{"compound": "Mg₂CdS₃", "space_group": "Fdd2", "method": "r2SCAN meta-GGA", "high-frequency dielectric constant": 4.25, "ionic contribution to the dielectric constant": 2.81, "n": 2.06, "linear birefringence": 0.003, "R (below E_g)": 0.120, "electronic contribution to the polarizability [Å³ per formula unit]": 17.5}
{"compound": "ZnGaAlTe₂Se₂", "space_group": "P1", "system": "free holes", "method": "HSE06+SOC", "Seebeck coefficient S at T = 900 K and doping concentration 1e+18 cm⁻³ [μV/K]": 647, "Seebeck coefficient S at T = 900 K and doping concentration 1e+19 cm⁻³ [μV/K]": 450, "Seebeck coefficient S at T = 900 K and doping concentration 1e+20 cm⁻³ [μV/K]": 263, "Seebeck coefficient S at T = 900 K and doping concentration 1e+21 cm⁻³ [μV/K]": 122}
{"compound": "Bi₂Se₃", "space_group": "P2₁/m", "system": "at 300 K", "method": "r2SCAN+rVV10", "v_median of heat carriers along the axis of smallest κ [km s⁻¹]": 0.86, "median heat-carrier lifetime in the least thermally conductive direction [ps]": 55}
{"compound": "HfCuSiAs", "space_group": "P4/nmm", "system": "Si 2p core level, reference: silicon, in space group 227", "method": "r2SCAN meta-GGA", "binding energy relative to the Fermi level [eV]": 98.84, "chemical shift of the core level [eV]": 0.05, "core-level shift excluding final-state screening [eV]": 0.41, "screening contribution to ΔE_B [eV]": -0.37}
{"compound": "BaTeO₄", "space_group": "P2₁/c", "system": "conduction-band electrons", "method": "HSE06+SOC", "Seebeck coefficient S at T = 600 K and doping concentration 1e+18 cm⁻³ [μV/K]": -512, "Seebeck coefficient S at T = 600 K and doping concentration 1e+19 cm⁻³ [μV/K]": -316, "Seebeck coefficient S at T = 600 K and doping concentration 1e+20 cm⁻³ [μV/K]": -138, "Seebeck coefficient S at T = 600 K and doping concentration 1e+21 cm⁻³ [μV/K]": -35}
{"compound": "BaMgF4", "space_group": "Cmc21", "system": "at 300 K", "method": "r2SCAN meta-GGA", "median MFP of heat-carrying phonons [nm]": 14, "median speed of heat-carrying phonons [km s⁻¹]": 2.4, "median phonon lifetime (heat-carrying modes) [ps]": 5.5}
{"compound": "Ca₃Ga₂N₄", "space_group": "C2/c", "system": "at 300 K", "method": "r2SCAN meta-GGA", "cubic anharmonicity of the forces at classical thermal amplitudes as a percentage of the harmonic term": 16, "percentage contribution of four-phonon processes to the scattering of heat-carrying phonons": 10, "coherence contribution to lattice thermal conductivity in percent": 11}
{"compound": "Mn₃Al₂Si₃", "space_group": "P1̄", "method": "r2SCAN meta-GGA", "F_vib including zero-point energy at 50 K [meV/atom]": 51, "F_vib including zero-point energy at 100 K [meV/atom]": 49, "F_vib including zero-point energy at 200 K [meV/atom]": 39, "F_vib including zero-point energy at 298 K [meV/atom]": 21, "F_vib including zero-point energy at 600 K [meV/atom]": -76, "F_vib including zero-point energy at 1000 K [meV/atom]": -262}
{"compound": "La₄N₂SeS₂", "space_group": "C2/m", "method": "r2SCAN and r2SCAN+rVV10", "static dielectric constant ε_0": 19.6}
{"compound": "Tm(SeO₃)Cl", "space_group": "Pnma", "system": "at 300 K", "method": "r2SCAN meta-GGA", "v_median of heat carriers along the axis of smallest κ [km s⁻¹]": 1.4, "median heat-carrier lifetime in the least thermally conductive direction [ps]": 10}
{"compound": "KSnAsS₅", "space_group": "Pbam", "method": "r2SCAN+rVV10", "As rms displacement from equilibrium along a, ⟨u_a²⟩^(1/2), at 298 K [Å]": 0.148, "√⟨u_b²⟩ of As at 298 K [Å]": 0.115, "root-mean-square displacement of arsenic along the c axis at 298 K [Å]": 0.153, "S rms displacement from equilibrium along a, ⟨u_a²⟩^(1/2), at 298 K [Å]": 0.157, "√⟨u_b²⟩ of S at 298 K [Å]": 0.136, "root-mean-square displacement of sulfur along the c axis at 298 K [Å]": 0.158}
{"compound": "thio-LISICON Li₄GeS₄", "method": "r2SCAN meta-GGA", "static dielectric constant ε_0": 11.5}
{"compound": "Er3GaS6", "space_group": "Cmc21", "method": "r2SCAN meta-GGA", "remark": "signs depend on the cell's orientation", "piezoelectric strain coefficient d15 [pC/N]": 2.4, "piezoelectric strain coefficient d24 [pC/N]": -0.4, "piezoelectric strain coefficient d31 [pC/N]": -0.6, "piezoelectric strain coefficient d32 [pC/N]": -1.9, "piezoelectric strain coefficient d33 [pC/N]": 1.6}
{"compound": "SrCaGaGeN", "space_group": "P2₁/m", "method": "r2SCAN+SOC", "remark": "The undoped crystal's own electrons and holes change the coefficient by 10 μV/K or more up to 10¹⁸ per cm³ at 300 K, up to 10¹⁹ at 600 K and up to 10²⁰ at 900 K, and the second set's often at heavier doping and lower temperature too. Those values hang on the gap, and on giving electrons and holes the same relaxation time. r2SCAN usually makes a gap too narrow. HSE06 gives these bands a gap of 0.49 eV", "electrical conductivity divided by relaxation time (undoped, third-best conducting axis, 300 K) [×10¹⁸ per Ω m s]": 0.018, "electrical conductivity divided by relaxation time (undoped, third-best conducting axis, 600 K) [×10¹⁸ per Ω m s]": 0.29, "electrical conductivity divided by relaxation time (undoped, third-best conducting axis, 900 K) [×10¹⁸ per Ω m s]": 0.86}
{"compound": "Tl₂TeS₃", "space_group": "Pnma", "system": "at 300 K", "method": "r2SCAN+rVV10", "grain-interior phonon thermal conductivity parallel to a at 100 nm grain size [W/(m·K)]": 0.51, "κ_L ∥ b (within one 100 nm grain) [W/(m·K)]": 0.49, "c-axis lattice thermal conductivity of a single 100 nm grain [W/(m·K)]": 0.56}
{"compound": "BaSr₄Te₅", "space_group": "I4/mmm", "method": "r2SCAN+SOC", "thermopower S (undoped, T = 900 K) [μV/K]": -271}